When MoOCl4 on a Si(100)-(2×1) slab whose dimers each hold one OH and one H, with all OH on the same side of the row (molecular adsorption, coverage 0.85 nm⁻²) is calculated with RPBE-D3//r2SCAN+rVV10 (remark: not checked against measurements; the gap nearly closes, so it's sensitive to the cell and method; at best metastable, as a reacted form is lower in r2SCAN+rVV10), the Ead (negative values indicate attraction to the surface) is -1.09 eV.

When the reactant complex of the gas-phase oxidative addition Ir(EtCp) + HCl → IrH(EtCp)Cl (S = 1) is calculated with ωB97X-D3(BJ), the r(Cl–H) of the scissile bond is 1.29 angstrom, the chlorine-hydrogen bond order from Mayer analysis for the bond that the reaction breaks is 0.94, the r(Ir–Cl) for the bond made in the reaction is 2.36 angstrom, the Mayer bond order of the Ir–Cl bond formed in the reaction is 0.50, the r(Ir–H) for the bond made in the reaction is 3.00 angstrom and the Mayer bond order of the Ir–H bond formed in the reaction is 0.00.